Calculated properties

According to GGA-PBE, Na2SO (P31m, no. 157) ((0001)-plane biaxial strain: +1%) has a strain normal to the (0001) plane of -0.461 %.

According to GGA-PBEsol, CoMnO3 (R-3) (-1.6% biaxial strain in the (0001) plane) (remark: not the ground state) has a strain normal to the (0001) plane of 1.528 %.